Computed values

| Crystal | Space group | System | Theory | Remark | Result |
|---|---|---|---|---|---|
| Co5Ga4Al | P4/mmm | - | r2SCAN | - | density of states within about 0.2 eV of the Fermi energy 0.546 states/eV per atom |
| Co₂PdNi₂ | - | thin (10-11)-oriented layer, thickness ≈ 9 Å, indices referred to the ordered cell | AM05 | - | density of states within about 0.2 eV of the Fermi energy 1.365 states/eV per atom; spin polarisation near the Fermi level -71.20 %; maximum atom-resolved spin moment 1.916 μB |
| cubic TiRuFeAl(110) surface | F-43m | 8.4 Å thick film | BEEF-vdW | - | density of states within about 0.2 eV of the Fermi energy 0.874 states/eV per atom; spin polarisation near the Fermi level -38.40 %; maximum atom-resolved spin moment 1.953 μB |
| hexagonal NiCu₃ | P-6m2 | - | PBEsol | - | density of states within about 0.2 eV of the Fermi energy 0.534 states/eV per atom; average vF 5.270 10⁵ m/s; maximum atom-resolved spin moment 0.000 μB |
| hexagonal TaSnSe₂(11-20) surface | P6₃/mmc | 5.1 Å thick film | v2-sregTM | - | density of states within about 0.2 eV of the Fermi energy 0.543 states/eV per atom |
| Y5RuCu4 | P4/mmm | - | PBEsol | - | density of states within about 0.2 eV of the Fermi energy 0.633 states/eV per atom |
| tetragonal Co₄Pt₃ | I4/mmm | - | r²SCAN+rVV10 | - | density of states within about 0.2 eV of the Fermi energy 0.791 states/eV per atom; spin polarisation near the Fermi level -61.73 %; maximum atom-resolved spin moment 2.079 μB |
| cubic TiMnFeAl(110) surface | F-43m | 8.2 Å thick film | GAM | doubtful | density of states within about 0.2 eV of the Fermi energy 0.849 states/eV per atom; spin polarisation near the Fermi level -16.08 %; maximum atom-resolved spin moment 3.326 μB |
| Y2Pt6Si | R-3m | (0001) surface, 11.5 Å film | r2SCAN | - | density of states within about 0.2 eV of the Fermi energy 0.376 states/eV per atom |
| cubic ZrAu₂Ga(110) surface | Fm-3m | 4.6 Å thick film | PBEsol | - | density of states within about 0.2 eV of the Fermi energy 0.788 states/eV per atom |
| monoclinic Ba₂Pt₂In(010) surface | C2/c | 9.3 Å thick film | PBEsol | - | density of states within about 0.2 eV of the Fermi energy 0.514 states/eV per atom |
| tetragonal AuAg₂In(100) surface | I4/mmm | 4.1 Å thick film | r²SCAN+SOC | doubtful | density of states within about 0.2 eV of the Fermi energy 0.230 states/eV per atom |
| tetragonal BaCuSe₂(100) surface | P4/nmm | 9.1 Å thick film | r2SCAN | doubtful | density of states within about 0.2 eV of the Fermi energy 0.466 states/eV per atom |
| rhombohedral MgZr₂N | R3m | - | r2SCAN | - | density of states within about 0.2 eV of the Fermi energy 0.569 states/eV per atom; average vF 3.623 10⁵ m/s |
| SrPdNiZn | R3m | (11-20) surface, 8.5 Å film | HSE06 | - | density of states within about 0.2 eV of the Fermi energy 0.303 states/eV per atom |
| hexagonal TaMo₃C₂N₂(11-20) surface | P-6m2 | 7.2 Å thick film | PBEsol | - | density of states within about 0.2 eV of the Fermi energy 0.475 states/eV per atom |
| monoclinic Sr₆GeN₂(010) surface | C2/m | 7.9 Å thick film | optB88-vdW | - | density of states within about 0.2 eV of the Fermi energy 0.576 states/eV per atom |
| tetragonal ZrAg₄(110) surface | I4/m | 13.9 Å thick film | v2-sregTM | - | density of states within about 0.2 eV of the Fermi energy 0.435 states/eV per atom |
| tetragonal BaCa₂Mg(110) surface | P4mm | 5.8 Å thick film | optPBE-vdW | doubtful | density of states within about 0.2 eV of the Fermi energy 1.243 states/eV per atom |
| TaMo | P4/nmm | (100) surface, 8.0 Å film | vdW-DF3-opt1 | - | density of states within about 0.2 eV of the Fermi energy 1.009 states/eV per atom |
| orthorhombic Ti₃VC₃(001) surface | Cmcm | 6.5 Å thick film | LDA | - | density of states within about 0.2 eV of the Fermi energy 0.544 states/eV per atom |
| Ru3Co2Cu | Amm2 | - | r2SCAN | - | density of states within about 0.2 eV of the Fermi energy 0.858 states/eV per atom; spin polarisation near the Fermi level 8.56 %; maximum atom-resolved spin moment 1.799 μB |
| Fe2Ni3Cu | P4/mmm | (110) surface, 10.5 Å film | r2SCAN | - | density of states within about 0.2 eV of the Fermi energy 0.732 states/eV per atom; spin polarisation near the Fermi level -60.42 %; maximum atom-resolved spin moment 3.274 μB |
| FePd3Cu | Cmcm | (100) surface, 7.8 Å film | HISS | doubtful | density of states within about 0.2 eV of the Fermi energy 0.170 states/eV per atom; spin polarisation near the Fermi level -15.48 % |